When the reactant complex of the gas-phase ligand exchange Ir(acac)(cod) + BH3 → IrH(cod) + BH2OC(CH3)(CHC(CH3)(O)) (singlet; acac: acetylacetonate, cod: 1,5-cyclooctadiene) is calculated with PW6B95-D3(BJ)//ωB97X-D3(BJ) (remark: not checked against measurements), the ΔH_298 with respect to the isolated reactants is -56.2 kJ/mol.
We ran ωB97M-V//ωB97X-D3(BJ) on the product adduct in the gas-phase ligand-exchange reaction of MoCl4 with SiH2I2 to give MoCl3I and SiH2ClI (on the triplet surface) (remark: not checked against measurements) and found that its ΔH_298 with respect to the isolated reactants is -31.9 kJ/mol.
We ran PBE0-D3(BJ)//ωB97X-D3(BJ) on the product complex of the gas-phase reaction Zr(N(CH3)2)4 + SiH3NHSiH3 → Zr(N(SiH3)2)(N(CH3)2)3 + HN(CH3)2 (singlet; second reactant: a molecular model of an imide bridge; surface modeled: silicon nitride) (remark: not checked against measurements) and found that its ΔH_298 with respect to the isolated reactants is -97.6 kJ/mol.
We ran PW6B95-D3(BJ)//ωB97X-D3(BJ) on the product adduct in the gas-phase ligand-exchange reaction of MoO2F2 with AlH(CH3)2 to give MoH(O)2F and Al(CH3)2F (multiplicity: singlet) (remark: not checked against measurements) and found that its ΔH_298 with respect to the isolated reactants is -179.4 kJ/mol.
When the encounter complex in the gas-phase protolytic reaction of Al(CH3)2Cl with CH3OH yielding Al(CH3O)(CH3)Cl and CH4 (multiplicity: singlet) is calculated with PW6B95-D3(BJ)//ωB97X-D3(BJ) (remark: not checked against measurements), the ΔH_298 with respect to the isolated reactants is -92.0 kJ/mol.
When the gas-phase H + VCl4 abstraction product complex before dissociation into VCl3 and HCl (on the triplet surface) is calculated with PW6B95-D3(BJ)//ωB97X-D3(BJ) (remark: not checked against measurements), the ΔH_298 with respect to the isolated reactants is -203.3 kJ/mol.
We ran r²SCAN-D4//ωB97X-D3(BJ) on the reactant complex of the gas-phase reaction HfCpCl3 + Si(OH)(NH2)3 → Hf(OSi(NH2)3)CpCl2 + HCl (singlet; second reactant: a molecular model of a silanol on nitride; surface modeled: silicon nitride) (remark: not checked against measurements) and found that its ΔH_298 with respect to the isolated reactants is -94.5 kJ/mol.
We ran r²SCAN-D4//ωB97X-D3(BJ) on the gas-phase H + IrF6 abstraction product complex before dissociation into IrF5 and HF (on the triplet surface) (remark: not checked against measurements; strong spin-orbit coupling is left out) and found that its ΔH_298 with respect to the isolated reactants is -267.0 kJ/mol.